Crystal, System, Theory, Remark, Result
ring scission of cyclo[CCHCHCHCH]* giving the open chain CHCHCHCCH* on Si-terminated NiSi2(111), -, RPBE//rev-vdW-DF2, -, activation barrier from the adsorbed reactant 2.00 eV
surface dissociation step PF2* + * → PF* + F* on Al/Rh-terminated RhAl(110), -, RPBE//rev-vdW-DF2, the saddle has no imaginary mode on a rigid slab, activation barrier from the adsorbed reactant 0.41 eV
reaction Ru(Me-amd)2* → Ru(CH3NC(CH3)NCH2)(Me-amd)* + H* on Ru(10-11), "Me-amd: N,N'-dimethylacetamidinate", r²SCAN+rVV10//rev-vdW-DF2, the same calculation in rev-vdW-DF2 missed its lab check, activation barrier from the adsorbed reactant 0.68 eV
reaction Si2H6* → 2 SiH3* on Mo/Si-terminated tetragonal MoSi2(110), -, optB88-vdW//rev-vdW-DF2, the same calculation in rev-vdW-DF2 missed its lab check; an adsorbate has partly split; it probably has a faster way to split, activation barrier from the adsorbed reactant 0.36 eV
the reaction Mo(CH2CHCH2)Cp(CO)2* → Mo(CH2CHCH2)Cp(CO)* + CO* on Mo(110) precovered with 2.9 CH2CHCH2 per nm², 1.75 nm² cell, optB88-vdW//rev-vdW-DF2, "the same calculation in rev-vdW-DF2 missed its lab check on clean surfaces' barriers; the layer rearranges into a higher form than its reference, and a lower one may exist; an adsorbed state may be short-lived; the search may have missed a lower arrangement of the layer; only an estimate, as no saddle converged", activation barrier from the adsorbed reactant 0.51 eV
reaction Al(acac)(CH3)2* → Al(acac)(CH3)* + CH3* on Al/Co-terminated CoAl(110), acac: acetylacetonate, optB88-vdW//rev-vdW-DF2, the same calculation in rev-vdW-DF2 missed its lab check; the program warned about an electronic state, activation barrier from the adsorbed reactant 0.19 eV; energy of the transition state relative to the gas-phase reactant -1.63 eV
elementary step IrF6* → IrF5* + F* on NH-covered Ir(111) with 3.9 preadsorbed NH per nm², supercell area of 1.03 nm², rev-vdW-DF2, "this method missed its lab check on clean surfaces' barriers; the layer has a lower arrangement that the search missed; the barrier may be far too high, as the path may not begin at the reactant's lowest pose; the search may have missed a lower arrangement of the layer", "activation barrier from the adsorbed reactant 0.40 eV; energy of the transition state relative to the gas-phase reactant -2.62 eV; energy of the transition state less that on the clean surface, both relative to the gas -0.45 eV"
reaction Mo(Cp)* → Mo(cyclo[CCHCHCHCH])* + H* on Mo/N-terminated β-Mo2N(001), -, r²SCAN+rVV10//rev-vdW-DF2, the same calculation in rev-vdW-DF2 missed its lab check, activation barrier from the adsorbed reactant 0.78 eV
CH3OH* dissociation into CH3* and OH* on the Al/Ir-terminated IrAl(110) surface, -, RPBE//rev-vdW-DF2, -, activation barrier from the adsorbed reactant 1.71 eV; energy of the transition state relative to the gas-phase reactant 1.46 eV
RhCl(PF3)2* dissociation into RhCl(PF3)* and PF3* on Si-precovered Rh(111) (10.2 Si/nm²), supercell area of 1.57 nm², RPBE//rev-vdW-DF2, "an adsorbed state may be short-lived; it may split as it lands; the surface itself rearranges; only an estimate, as no saddle converged", activation barrier from the adsorbed reactant 0.74 eV
the reaction NbCl* → Nb* + Cl* on Si-terminated NbSi2(10-12), -, RPBE//rev-vdW-DF2, -, activation barrier from the adsorbed reactant 1.38 eV
the reaction Al(N(CH3)2)2(Cp)* → Al(N(CH3)2)2* + (Cp)* on Al-terminated RuAl(100), -, r²SCAN+rVV10//rev-vdW-DF2, the same calculation in rev-vdW-DF2 missed its lab check, activation barrier from the adsorbed reactant 0.46 eV; energy of the transition state relative to the gas-phase reactant -2.69 eV